Relaxed structures from a DFT study of the reaction Ni(CH2CHCH)* → Ni* + CH2CHCH* on Ni-terminated δ-Ni2Si(100) (axes b < a < c) precovered with 8.6 SiCl per nm²

They can include metastable forms and reference structures, such as a clean host or a free molecule. Learned potentials proposed many of the starting structures, and made any amorphous part.

A slab (Cl9Ni48Si33), relaxed in rev-vdW-DF2 with the first 32 atoms held:
90
Lattice="10.2355 0 0 -0.551 10.2207 0 0 0 25" pbc="T T F"
Ni 0.311 1.679 6
Ni 7.85 4.234 6
Ni 5.154 6.789 6
Ni 2.457 9.344 6
Ni 4.737 0.949 6.646
Ni 2.041 3.504 6.646
Ni 9.58 6.059 6.646
Ni 6.883 8.614 6.646
Si 9.008 0.055 6.872
Si 6.311 2.61 6.872
Si 3.615 5.165 6.872
Si 0.918 7.72 6.872
Si 2.542 1.332 7.232
Si -0.155 3.887 7.232
Si 7.384 6.443 7.232
Si 4.687 8.998 7.232
Ni 8.507 2.226 7.459
Ni 5.81 4.782 7.459
Ni 3.114 7.337 7.459
Ni 0.417 9.892 7.459
Ni 6.777 0.401 8.104
Ni 4.081 2.956 8.104
Ni 1.384 5.511 8.104
Ni 8.923 8.067 8.104
Ni 0.762 2.154 8.508
Ni 8.3 4.709 8.508
Ni 5.604 7.264 8.508
Ni 2.907 9.819 8.508
Ni 9.268 0.329 9.154
Ni 6.571 2.884 9.154
Ni 3.874 5.439 9.154
Ni 1.178 7.994 9.154
Si 4.99 1.209 9.289
Si 9.824 6.325 9.345
Si 2.302 3.778 9.393
Si 7.137 8.888 9.356
Si 8.779 2.501 9.708
Si 6.07 5.069 9.746
Si 3.371 7.623 9.72
Si 0.695 10.157 9.677
Ni 2.796 1.6 9.959
Ni 0.116 4.162 9.978
Ni 7.64 6.722 9.976
Ni 4.945 9.271 9.973
Ni 7.344 0.846 10.635
Ni 4.482 3.442 10.613
Ni 9.317 8.683 10.61
Ni 1.883 5.958 10.659
Ni 0.263 1.557 10.936
Ni 7.946 4.24 10.999
Ni 5.111 6.857 11.069
Ni 2.459 9.395 11.07
Ni 4.815 0.977 11.544
Si 0.891 7.763 11.626
Ni 6.867 8.642 11.643
Ni 1.987 3.41 11.715
Ni 9.558 6.084 11.654
Si 6.392 2.628 11.754
Si 3.638 5.172 11.989
Si 2.715 1.342 12.245
Si -0.185 4.004 12.27
Ni 5.843 4.782 12.25
Si 7.304 6.481 12.291
Si 4.763 9.022 12.304
Si 8.345 10.209 12.275
Ni 8.601 2.258 12.547
Ni 3.104 7.376 12.561
Ni 0.424 9.952 12.663
Ni 8.881 8.037 13.005
Ni 6.69 0.621 13.159
Si 0.477 1.861 13.207
Ni 1.598 5.331 13.246
Ni 4.201 3.002 13.252
Si 2.328 9.2 13.525
Si 9.887 6.287 14.029
Si 6.056 4.123 14.313
Si 7.614 2.3 14.52
Si 5.196 1.542 14.647
Si 2.67 3.883 14.633
Si 1.987 7.039 14.597
Si 0.088 8.663 14.566
Cl 1.102 2.279 15.251
Cl 3.107 10.121 15.318
Cl 9.166 5.365 15.747
Cl 5.785 5.465 15.861
Cl 8.466 1.922 16.365
Cl 2.632 7.189 16.549
Cl -0.25 9.305 16.491
Cl 2.911 4.098 16.699
Cl 5.278 1.861 16.75
